According to AM05, MgZnSiO<sub>4</sub> [Imma, No. 74] (remark: doubtful) has a hole effective mass (harmonic mean over directions) of 2.232 m_0.
At the PBEsol level, a (010)-oriented surface of Pt<sub>5</sub>NiGe<sub>3</sub> [Amm2, No. 38] (slab thickness = 11.5 Å) shows an E<sub>vac</sub> − E<sub>F</sub> of 5.11 eV.
According to r²SCAN, a neutral P vacancy in SrAuP [Pmmm] (24-atom cell, from the pure elements) has an E<sub>f</sub> of 1.52 eV.
According to PET-MAD-S 1.6 (machine-learned potential), In<sub>2</sub>Al<sub>3</sub>Sb<sub>5</sub> [I-4m2, No. 119] has a G<sub>Hill</sub> of 23.47 GPa, an E<sub>Hill</sub> of 60.39 GPa, a C<sub>11</sub> of 83.82 GPa, a C<sub>12</sub> of 21.54 GPa, a C<sub>13</sub> of 36.73 GPa and a C<sub>33</sub> of 67.20 GPa.
At the r²SCAN-L level, a N substitutional on S (site 5 of 5) in Zr<sub>4</sub>S<sub>5</sub>SeTe<sub>2</sub> [Pm, No. 6] (1/15 substitution) (remark: doubtful: it includes the strain energy of another functional's geometry) shows a ΔE<sub>sub</sub> of 0.86 eV.
According to r²SCAN, a neutral vacancy on the Sc sublattice (site 1 of 2) in Y<sub>2</sub>Sc<sub>3</sub>In<sub>3</sub>N<sub>8</sub> [Cmm2, No. 35] (32-site supercell) has an average outward relaxation of the first-neighbor shell around the defect of 0.225 angstrom and a largest displacement of a host atom of 0.254 angstrom.
According to v2-sregTM, a (11-20)-oriented surface of ScAuSi [P-6m2, No. 187] (slab thickness = 6.3 Å) has an E<sub>vac</sub> − E<sub>F</sub> of 4.40 eV.
At the HSE06 level, Sc substituting for Pu in PuH3 [P-3m1] (1 in 12) (remark: doubtful) shows an electronic density of states near the Fermi level (within about 0.4 eV) of 0.005 states/eV per atom, a net μ<sub>spin</sub> per cell of 5 μ_B and a largest on-site spin moment of 4.249 μ_B.
At the PBEsol level, neutral Ir on the Pu site in cubic Laves phase PuIr<sub>2</sub> (24-site supercell) (remark: doubtful) shows an electronic density of states near the Fermi level (within about 0.4 eV) of 2.001 states/eV per atom, a spin polarization near the Fermi level of 67.13 % and a net μ<sub>spin</sub> per cell of 30.89 μ_B.
At the PBEsol level, a Ni substitutional on Mn (next to 4 Al and 8 Mn) in Mn<sub>2</sub>FeAl [P4mm, No. 99] (1/16 substitution) (remark: doubtful) shows an electronic density of states near the Fermi level (within about 0.4 eV) of 0.908 states/eV per atom, a spin polarization near the Fermi level of -5.08 %, a net μ<sub>spin</sub> per cell of 10.95 μ_B and a largest on-site spin moment of 1.751 μ_B.
At the HSE06 level, an In substitutional on Ga in a sheet of GaBNP (1/8 substitution) (remark: doubtful: it includes the strain energy of another functional's geometry) shows a ΔE<sub>sub</sub> of 0.98 eV.
According to HSE06, neutral Mn on the Sr site in Sr<sub>2</sub>MnS<sub>2</sub>F<sub>2</sub> [P-4m2, No. 115] (28-site supercell) has a calculated largest spacing between adjacent energy levels near the Fermi level of 3.331 eV, a calculated gap between the highest occupied and lowest unoccupied levels of 3.331 eV, a net μ<sub>spin</sub> per cell of 5 μ_B and a largest on-site spin moment of 4.480 μ_B.
According to MACE-MPA-0 (machine-learned potential), a W substitutional on Ta in TiTa<sub>2</sub>B<sub>4</sub> [Immm, No. 71] (1/10 substitution) has a ΔE<sub>sub</sub> of 0.51 eV.
At the HSEsol level, the (110) surface of W4Mo3 [C2/m] (8.6 Å film) shows a calculated VBM–CBM gap of 0.00 eV.
At the PET-OMat-S (machine-learned potential) level, Zn2CuAl2Te6 [P1] shows a cell volume per atom of 30.3 Å³ per atom.
According to r²SCAN, a neutral vacancy on the Co sublattice (next to 11 Co and 1 Ti) in TiCo<sub>8</sub> [I4/mmm, No. 139] (Ti-rich environment, 27 atoms per supercell) (remark: doubtful) has an E<sub>f</sub> of 1.61 eV.
According to MS0, a (101)-oriented slab of LaRu<sub>2</sub>Sb<sub>2</sub> (slab thickness of about 8 Å, indexed in the ordered cell, Sb atoms nearest the surface replaced with As) has a calculated VBM–CBM gap of 0.00 eV.
At the r²SCAN+rVV10 level, an In substitutional on Zn in FeZnO<sub>3</sub> [R-3, No. 148] (1/8 substitution) (remark: doubtful: the cells may differ in a second way, such as a distortion that only some of them made, so their differences needn't come from the stated change) shows an electronic density of states near the Fermi level (within about 0.4 eV) of 0.210 states/eV per atom, a spin polarization near the Fermi level of 42.81 % and a largest on-site spin moment of 3.938 μ_B.
At the r²SCAN level, a Nb substitutional on Hf (site 1 of 2) in Hf<sub>3</sub>ZrC<sub>4</sub> [P4/mmm, No. 123] (1/12 substitution) shows a cell parameter a of 3.286 angstrom, a c of 9.292 angstrom, a mean dopant-site bond length (CN = 6) of 2.286 angstrom and a relative change in volume per atom of -0.734 %.
At the OFR2 level, Sb substituting for As in NiAs-type AlAs [P63/mmc] (1 in 18) (remark: doubtful) shows an electronic density of states near the Fermi level (within about 0.4 eV) of 0.214 states/eV per atom.
At the r²SCAN level, a Mg substitutional on Zn (8-fold site) in Ru<sub>9</sub>Zn<sub>7</sub>Sb<sub>8</sub> [Fm-3m, No. 225] (1/7 substitution) shows a ΔE<sub>sub</sub> of 0.55 eV.
At the rVV10 level, a Sb substitutional on S (site 2 of 2) in Hf<sub>2</sub>TaS<sub>4</sub>Se<sub>2</sub> [P-3m1, No. 164] (1/16 substitution) shows an electronic density of states near the Fermi level (within about 0.4 eV) of 0.316 states/eV per atom.
According to HSE06, a (001)-oriented slab of RhSb (~10 Å thick, outermost Sb replaced by Bi) has an E<sub>vac</sub> − E<sub>F</sub> of 4.34 eV.
According to r²SCAN, a Cu substitutional on Al in Ta<sub>2</sub>AlC MAX phase [P6<sub>3</sub>/mmc, No. 194] (1/8 substitution) has a cell parameter a of 3.074 angstrom, a c of 13.92 angstrom, a mean dopant-site bond length (CN = 12) of 2.951 angstrom and a relative change in volume per atom of -0.309 %.
At the PBEsol level, a neutral vacancy on the Co sublattice (next to 1 Al, 2 Co and 9 Cu) in Co<sub>4</sub>Cu<sub>7</sub>Al [Cm, No. 8] (vs. pure elements, 36 atoms/cell) shows an E<sub>f</sub> of 0.96 eV.
At the TASK level, Ru substituting for Co (12-fold site) in Co2Al5 [P63/mmc] (1 in 8) shows an electronic density of states near the Fermi level (within about 0.4 eV) of 0.311 states/eV per atom.
According to LDA, a neutral Ir vacancy in IrNi3Si2 [Pmc21] (24-atom cell) has an electronic density of states near the Fermi level (within about 0.4 eV) of 0.326 states/eV per atom.
At the r²SCAN level, the (001) surface of Cd3O2Cl2 [P21/c] (8.9 Å film) shows a VBM depth below vacuum of 6.66 eV.
According to r²SCAN+SOC, a neutral Ti-on-Hf antisite in Hf2Ti4In2C [I4/mmm] (36-atom cell) has an electronic density of states near the Fermi level (within about 0.4 eV) of 0.942 states/eV per atom.
At the r²SCAN+SOC level, a (11-20)-oriented surface of Sc<sub>4</sub>Ag<sub>2</sub>ZnGa [R-3m, No. 166] (slab thickness = 4.7 Å) shows an electronic density of states near the Fermi level (within about 0.2 eV) of 1.047 states/eV per atom.
According to HSE06, an Al substitutional on Ga (next to 6 Ga, 6 Pd and 1 Pt) in PtPd<sub>3</sub>Ga<sub>4</sub> [R3, No. 146] (1/16 substitution) has a ΔE<sub>sub</sub> of -0.53 eV.
According to LAK, CaMn4Al8 [Immm] (remark: not the ground state; doubtful) has an electronic density of states near the Fermi level (within about 0.4 eV) of 0.615 states/eV per atom.